Calculated properties

compound & symmetry & theory & result \\
\hline
Lu$_2$AgZn(111) slab & Fm$\bar{3}$m & DFT (r2SCAN) & vacuum work function 3.10 eV \\
NaNd$_3$Al$_2$O$_8$ & Amm2 & DFT (r2SCAN) & volume per atom 11.9 Å^3/atom \\